Simulation summary

## tetragonal iridium germanide (Ir₅Ge₇) (I4mm)
r2SCAN+rVV10 results
density of states N(E) averaged over approximately E_F ± 0.4 eV: 0.373 states/eV per atom